Computed values

Li2ScRhO4 (P2/m, no. 10), Cd(Li) defect (site 2 of 2), sublattice concentration 1/8 by LDA+U (remark: doubtful) → net spin magnetic moment per cell 0.011 μB, maximum spin magnetic moment on a single atom 0.002 μB